a Ge vacancy near the interface of HfO2/SiO2 on Si0.75Ge0.25(001) pseudomorphically strained to Si (Si0.75Ge0.25 side of interface 4, 1.7 Å in, lower Si0.75Ge0.25 (001) face against SiO2, 4 Si first neighbours) was studied in HISS (remark: one site in one model; one charge is only metastable; includes a wider rearrangement of the stack; the defect moves or rebonds away from this site; the same calculation in HSE06 missed its lab check), where its transition level above valence band of Si0.75Ge0.25 (0/-1) equals 1.56 eV.
interstitial H near the interface of nitrided SiO2 on Si0.75Ge0.25(110) strained to Si (d = 9.5 Å from interface 1 into Si0.75Ge0.25, q = +1: 2 Si neighbours, q = -1: 1 Si neighbours) was studied in HSE (remark: one site in one model; a metastable level; this method missed its lab check), where its transition level above valence band of Si0.75Ge0.25 (+1/0) equals 0.72 eV, its transition level below conduction band of Si0.75Ge0.25 (+1/0) equals 0.18 eV, its transition level above valence band of amorphous SiO2 (+1/0) equals 4.48 eV, its transition level below conduction band of amorphous SiO2 (+1/0) equals 2.99 eV, its transition level above valence band of Si0.75Ge0.25 (0/-1) equals 0.28 eV and its transition level below conduction band of Si0.75Ge0.25 (0/-1) equals 0.62 eV.